Computed values

| compound | symmetry | case | method | remark | result |
|---|---|---|---|---|---|
| CH2CHCHCH2 on N/Ti-terminated TiN(100) | - | - | detailed balance with unit sticking on optB88-vdW//rev-vdW-DF2 | the same calculation in rev-vdW-DF2 missed its lab check on binding energies | common logarithm of the desorption rate coefficient k_des in s⁻¹ at 200 °C 4.9; common logarithm of the desorption rate coefficient k_des in s⁻¹ at 300 °C 7.1; common logarithm of the desorption rate coefficient k_des in s⁻¹ at 400 °C 8.7 |
| H_i defect in amorphous In-Ga-Zn oxide, cation ratio In:Ga:Zn = 1:2:1 | - | 171-atom sample no. 8, Fermi level at the conduction band minimum, against ½H2 | HISS | a learned potential made the glass; not checked against measurements; includes a lasting rearrangement of the glass | ΔEf of OH adjacent to two trapped electrons at its lowest-energy site (q = -1) -1.09 eV |
| F_O in low-density a-InGaZnO4 (5.24 g/cm³) | - | at an O site originally bonded to Ga at 1.83 Å, Zn at 1.98 Å, In at 2.05 Å, Fermi level at the conduction band minimum, against ½F2 and ½O2 | HISS | a learned potential made the glass; not checked against measurements; one site in one model; includes a lasting rearrangement of the glass | charged-state formation energy (q = -1) -0.55 eV |
| gaseous TiF2Cl2 | - | name: dichlorodifluorotitanium | CCSD(T)//ωB97X-D3(BJ) | not checked against measurements; a large triples correction | vertical detachment energy of the anion 3.08 eV |
| reaction AlH2(hfac)* → AlH2* + hfac* on Al-terminated θ-CuAl2(001) | - | hfac: hexafluoroacetylacetonate | r²SCAN+rVV10//rev-vdW-DF2 | this method puts whole depositions too far uphill; the surface itself rearranges | energy change of the surface reaction, each species adsorbed on its own 0.03 eV |
| gas-phase dissociative electron attachment e⁻ + Si2H5(NiPr2) → SiH3SiH2NCH(CH3)2 + iPr⁻ | - | parent molecule: (diisopropylamino)disilane | r²SCAN-D4//ωB97X-D3(BJ) | not checked against measurements | reaction threshold energy from thermochemistry at 0 K 3.39 eV |
| InAs (F-43m) with Si on 3.7% of the As sites (6.6×10²⁰ cm⁻³) | - | periodic array of neutral dopants, at the undoped r2SCAN+rVV10 lattice, no spin-orbit coupling | LAK on r²SCAN geometries | the same calculation in HSE06 missed its lab check | Burstein–Moss shift ΔEBM (undoped host, rigid bands, same hole concentration) 0.382 eV; optical mass m_opt of the pristine host in the rigid-band approximation (RBA) at equivalent hole doping 0.494 m0; rigid-band unscreened plasma energy of the pristine host at equal hole density 1.35 eV |
| symmetric Σ19 [1-10] tilt boundary on (331) planes in CsCl-type RhAl | - | - | r²SCAN | not checked against measurements | ideal work of separation 2.85 J/m2 |
| gaseous InI | - | name: indium monoiodide | ωB97M-V//ωB97X-D3(BJ) | - | negative-ion energy change on relaxing from the neutral's geometry -0.17 eV |
| atomic Cl adsorbed on amorphous Si3N4 with 4.3 NH2 and 4.3 NH per nm² | - | coverage 0.86 per nm² | r²SCAN+rVV10 | one small patch, and a learned potential made the glass; the surface is metastable, as it has a lower form; a bond of the surface opens | shortest Cl_ads–Si_surf bond distance 2.11 Å |
| clean Pt(111) | - | C atom (in C9H9O3Ru; bonded to 3 C and Ru; one of 2 alike) of the adsorbed product of the step Ru(dmbd)(CO)3 → C9H9O3Ru* + H* (Ru(dmbd)(CO)3 dissociates at a C-H bond of one of the diene's methyls; dmbd = 2,3-dimethylbutadiene), coverage 0.94 per nm² | r²SCAN ΔSCF on r²SCAN+rVV10 geometries | not checked against measurements; the program warned about the relaxation's electronic state; the product may have lower forms | core-level C 1s binding-energy shift (relative to C bonded to 3 C and Ru in gaseous Ru(dmbd)(CO)3, after adding the adsorbate-free surface's work function) -0.91 eV; initial-state part of the C 1s shift (relative to C bonded to 3 C and Ru in gaseous Ru(dmbd)(CO)3, after adding the adsorbate-free surface's work function) 1.55 eV; final-state (screening) part of the C 1s shift (relative to C bonded to 3 C and Ru in gaseous Ru(dmbd)(CO)3, after adding the adsorbate-free surface's work function) -2.46 eV |
| the gas-phase ion-pair formation e⁻ + Ru(EtCp)Me → Ru(EtCp)⁺ + CH3⁻ + e⁻ | - | - | r²SCAN-D4//ωB97X-D3(BJ) | not checked against measurements | reaction threshold energy from thermochemistry at 0 K 8.59 eV |
| isolated system of one neutral cadmium atom and one neutral lanthanum atom | - | lowest electronic state found, relative to the separate atoms | scalar-relativistic r²SCAN | not checked against measurements | E_int at R = 0.8 Å 727.2 eV; E_int at R = 0.9 Å 455.3 eV; E_int at R = 1 Å 285.5 eV |
| Cl_i defect in amorphous In-Ga-Zn oxide, cation ratio In:Ga:Zn = 2:1:2 | - | Fermi level at the conduction band minimum, against ½Cl2 | DD-PBE0 | a learned potential made the glass; not checked against measurements | std. dev. of formation energy over sites, q = -1 0.45 eV |
| pseudomorphic Ru film on V(110) | - | - | GGA-PBEsol | the same calculation in r2SCAN+rVV10 missed its lab check on wetting | energy cost per film atom of growing monolayer 1 from strain-free bulk metal (negative when wetting is favoured) -0.23 eV; energy change per atom on transferring metal from its unstrained bulk to monolayer 2 0.61 eV; energy change per atom on transferring metal from its unstrained bulk to monolayer 3 0.30 eV; change in surface free energy from the first ML at 0 K, with the metal chemical potential set to the bulk metal -0.60 J/m2; adsorption energy per atom of the first monolayer, free-atom reference (positive = exothermic) 8.00 eV; overlayer-to-subsurface energy difference per atom, E_sub − E_surf, for the first ML capped by one substrate layer 0.14 eV |
| monoclinic HfO2(-111) bearing 2.3 terminal and 2.3 bridging OH groups per nm², after uptake of 1.5 HCl per nm² | - | 1.31 nm² cell | HSE06//r²SCAN+rVV10 | - | HOMO level of the slab relative to vacuum -7.81 eV; slab EC relative to the vacuum level -2.09 eV |
| orthorhombic CuBi | Pmma, no. 51 | r2SCAN structure, axes b < a < c | LAK | without dispersion, so weakly bound layers or chains may lie too far apart | ballistic-limit conductance per cross-sectional area, current crossing the (001) plane 0.120 ×10¹⁵ S/m²; ballistic-limit conductance per cross-sectional area, current crossing the (100) plane 0.517 ×10¹⁵ S/m²; ballistic-limit conductance per cross-sectional area, current crossing the (010) plane 0.425 ×10¹⁵ S/m²; ballistic-limit conductance per cross-sectional area, current crossing the (110) plane 0.458 ×10¹⁵ S/m²; ballistic-limit conductance per cross-sectional area, current crossing the (101) plane 0.449 ×10¹⁵ S/m²; ballistic-limit conductance per cross-sectional area, current crossing the (011) plane 0.388 ×10¹⁵ S/m² |
| gaseous P(OMe)2 | - | name: dimethoxophosphorus | PBE0-D3(BJ)//ωB97X-D3(BJ) | not checked against measurements | IE_v 7.68 eV; ionization energy (adiabatic) 6.58 eV; electron affinity at the fixed neutral geometry 0.20 eV; EA_adiab 0.49 eV; vertical detachment energy of the anion 0.71 eV |
| hexagonal indium nitride | P63mc, no. 186 | interstitial Cu at the I2 stacking fault on (0001), charge +1 | HSE06 on r²SCAN geometries | not checked against measurements | minimum segregation energy over sites in the planar fault, for the side of the polar fault on which the defect has the lower energy, negative if bound to the fault -0.160 eV |
| unsupported (112) thin film of I41/amd anatase TiO2 with a thickness of 2 metal-atom layers | - | bare | r²SCAN+rVV10 | not checked against measurements; the film left that phase as it relaxed, and what it became depends on the search | avg. cation Bader charge, cation layer no. 1 from surface, avg. of both faces 2.25 e |
| Gd/Nb-codoped ZrO2 in the antipolar Pbca phase, 6.25 cation% Gd and 6.25 cation% Nb | - | stress-free, one quasi-random Zr28Gd2Nb2O64 cell | LDA | not checked against measurements | pseudocubic lattice parameter, shortest axis 5.000 Å; intermediate axis length of the pseudocubic unit cell 5.043 Å; longest pseudocubic lattice parameter 5.216 Å |
| bare Ru(0001) | - | reaction BH3 → BH2* + H* (dissociative adsorption), 1.01 nm² cell | r²SCAN+rVV10 | not checked against measurements | ΔE_ads before reaction (negative if bound) -3.29 eV; overall reaction energy, from the separated reactants to the product -3.22 eV |
| pair of substitutional Cl atoms on adjacent top and bottom S sites in freestanding monolayer 2H-MoS2 | - | - | r²SCAN+rVV10 | not checked against measurements | formation energy for q = 0, chemical potentials from Cl2 gas and α-S 1.77 eV |
| WC | P-6m2 | free-standing 1.85 nm thick (0001) film, 13 atomic layers, both faces W-terminated, 300 K, current along [11-20], by projection on atomic spheres | r²SCAN | - | layer-resolved ballistic conductance fraction (layer 1 from the top, W plane) 24.2 %; layer-resolved ballistic conductance fraction (layer 2 from the top, C plane) 2.8 %; layer-resolved ballistic conductance fraction (layer 3 from the top, W plane) 9.4 %; layer-resolved ballistic conductance fraction (layer 4 from the top, C plane) 1.1 %; layer-resolved ballistic conductance fraction (layer 5 from the top, W plane) 7.8 %; layer-resolved ballistic conductance fraction (layer 6 from the top, C plane) 0.8 % |